Calculated properties

Sr2InAl7 [P-4m2] | r²SCAN | rigidity modulus 30.4 GPa | elastic modulus 77.1 GPa | transverse contraction ratio 0.27 | crystal density 3.45 g/cc | bulk modulus of elasticity 55.2 GPa | universal elastic anisotropy (A_U) 0.28
CaGaIrO6 [P-31c] | r²SCAN | nearest-neighbour Ir–O distance 1.90 Å | nearest-neighbour Ga–O distance 1.97 Å | nearest-neighbour Ca–O distance 2.37 Å
AgInSn [Ima2] | r²SCAN | free-carrier plasma energy without interband screening 7.02 eV | lowest principal unscreened plasma frequency 6.80 eV | energy of the lowest plasmon mode 12.22 eV | −Re(ε)/Im(ε) at a wavelength of 633 nm 1.1 | solar absorptance of an opaque sample 19 % | luminous transmittance T_lum for a 10 nm thin film 16 %
Pd2CrSe4 [P4_122] | r²SCAN | 4d-projected local density of states at the Fermi level per eV per palladium atom 0.40 | 3d-projected local density of states at the Fermi level per eV per chromium atom 0.21 | 4p-projected local density of states at the Fermi level per eV per selenium atom 0.37